Calculated properties

compound; space group; system; theory; remark; ∫(ρ↑ − ρ↓) dV over the atom's Voronoi cell [electrons]; s-projected spin magnetization within the atom's PAW sphere [electrons]; atomic p spin population ρ_p (PAW sphere) [electrons]; d-projected spin magnetization within the atom's PAW sphere [electrons]
HfZrO4; Pc; gallium dopant on a hafnium site (GaHf), polar orthorhombic phase, Hf and Zr in alternate (001) planes, charge +1, spin 1, about C1 symmetry, nucleus: Hf with 7 O at 2.02 to 2.23 Å, 3.76 Å from the atom with the most spin; hybrid DFT (HSE06); a lower, rearranged state exists; -0.018; -0.001; -0.001; -0.017